Computed values

SrMgAl2 [Cmcm, orthorhombic] was studied in r2SCAN meta-GGA, where its L* (CIELAB colour) equals 82, its CIELAB red-green coordinate a* equals 2, its colour coordinate b* equals -2 and its C* value in CIELAB color space equals 3.
Ba5Ga2Al3Ge [P-6m2, hexagonal] was studied in r2SCAN meta-GGA, where its L* (CIELAB colour) equals 76, its CIELAB red-green coordinate a* equals 2, its colour coordinate b* equals 3 and its C* value in CIELAB color space equals 4.
Sc2CuAl9 [P4/mmm, tetragonal] was studied in r2SCAN meta-GGA, where its L* (CIELAB colour) equals 86, its CIELAB red-green coordinate a* equals -1, its colour coordinate b* equals 2 and its C* value in CIELAB color space equals 3.
Y8Sb3PTe4 [R-3m, rhombohedral] was studied in r²SCAN+rVV10, where its L* (CIELAB colour) equals 61, its CIELAB red-green coordinate a* equals -4, its colour coordinate b* equals -4 and its C* value in CIELAB color space equals 5.
Within r2SCAN meta-GGA, La5Ni6 [Cmmm, orthorhombic] is found to have a L* (CIELAB colour) of 81, a CIELAB red-green coordinate a* of 0.00, a colour coordinate b* of 4 and a C* value in CIELAB color space of 4.
Within r2SCAN meta-GGA, La2WN3 [Immm, orthorhombic] is found to have a L* (CIELAB colour) of 70, a CIELAB red-green coordinate a* of -1, a colour coordinate b* of 10 and a C* value in CIELAB color space of 10.
Within r2SCAN meta-GGA, Mg6Zn5In [P2/m, monoclinic] is found to have a L* (CIELAB colour) of 90, a CIELAB red-green coordinate a* of 5, a colour coordinate b* of -3 and a C* value in CIELAB color space of 6.
Within r2SCAN meta-GGA, TaIrPd [Cmcm, orthorhombic] is found to have a L* (CIELAB colour) of 79, a CIELAB red-green coordinate a* of 0.00, a colour coordinate b* of 2 and a C* value in CIELAB color space of 2.
Within r2SCAN meta-GGA, Ca4Ag3Zn [Pmm2, orthorhombic] is found to have a L* (CIELAB colour) of 87, a CIELAB red-green coordinate a* of -1, a colour coordinate b* of 3 and a C* value in CIELAB color space of 3.
Within r2SCAN meta-GGA, Cu2Au2Bi [P4/mbm, tetragonal] is found to have a L* (CIELAB colour) of 85, a CIELAB red-green coordinate a* of 0.00, a colour coordinate b* of 2 and a C* value in CIELAB color space of 2.
Within r2SCAN meta-GGA, Rh3PtGa2 [Pmc21, orthorhombic] is found to have a L* (CIELAB colour) of 84, a CIELAB red-green coordinate a* of -1, a colour coordinate b* of 5 and a C* value in CIELAB color space of 5.
SrMg2Zn2In2 [R-3m] was studied in r2SCAN meta-GGA, where its L* (CIELAB colour) equals 83, its CIELAB red-green coordinate a* equals -3, its colour coordinate b* equals -1 and its C* value in CIELAB color space equals 3.
Within r2SCAN meta-GGA, Sr2Pt2Zn [C2/c, monoclinic] is found to have a L* (CIELAB colour) of 74, a CIELAB red-green coordinate a* of 0.00, a colour coordinate b* of 5 and a C* value in CIELAB color space of 5.
Zr6CoSe2 [P-62m, hexagonal] was studied in r2SCAN meta-GGA, where its L* (CIELAB colour) equals 80, its CIELAB red-green coordinate a* equals 1, its colour coordinate b* equals 4 and its C* value in CIELAB color space equals 4.
ZnZr8N4 [I4/m, tetragonal] was studied in r2SCAN meta-GGA, where its L* (CIELAB colour) equals 76, its CIELAB red-green coordinate a* equals 2, its colour coordinate b* equals 5 and its C* value in CIELAB color space equals 5.
Within r2SCAN meta-GGA, Sr3Ni3Si7 [Amm2, orthorhombic] is found to have a L* (CIELAB colour) of 72, a CIELAB red-green coordinate a* of 4, a colour coordinate b* of 0.00 and a C* value in CIELAB color space of 4.